{"formula": "Ni2GaAl2", "sg": "P-3m1", "xc": "r²SCAN", "shear modulus [GPa]": 94, "Young's modulus [GPa]": 232}
{"formula": "Cs2AgCd", "sg": "R3m", "xc": "GGA-PBEsol", "resistivity at 300 K of a square wire 8 nm wide [μΩ cm]": 43.3}
{"formula": "Ni2PrAs2", "sg": "P4/nmm, No. 129", "xc": "r²SCAN", "density [g/cm³]": 8.11, "energy above competing phases [meV/atom]": -5, "states at Fermi level [per eV per atom]": 0.35}
{"formula": "PbSc3N2", "sg": "P63/mmc", "xc": "the Boltzmann equation for a metal (r2SCAN, scaled by Ziman's formula, with PBEsol's spin-orbit correction)", "phonon-limited resistivity at 77 K by Ziman's formula in r2SCAN, with any correction for spin-orbit coupling [μΩ cm]": 1.61}
{"formula": "Lu2Ba3O6", "sg": "I4/mmm, No. 139", "xc": "r2SCAN, harmonic", "lowest optical phonon at Γ (negative if imaginary) by r2SCAN [cm⁻¹]": 54, "highest phonon at Γ without the LO shift by r2SCAN [cm⁻¹]": 579, "lowest phonon among the waves that double the cell (negative if imaginary) by r2SCAN [cm⁻¹]": -32, "most imaginary phonon (negative, or 0 if there is none) by r2SCAN [cm⁻¹]": -32, "top of the phonon spectrum by r2SCAN [cm⁻¹]": 670}
{"formula": "Cu2Sr3Si3", "sg": "Amm2, No. 38", "xc": "GGA-PBEsol", "density [g/cm³]": 3.95, "energy above competing phases [meV/atom]": 141, "states at Fermi level [per eV per atom]": 0.62}
{"formula": "Tb2O2Te", "sg": "I4/mmm", "xc": "r²SCAN", "formation energy [eV per atom]": -3.29}
{"formula": "SnMnCaO4", "sg": "Pnma, No. 62", "xc": "r2SCAN+U", "density [g/cm³]": 5.23, "energy above competing phases [meV/atom]": 113}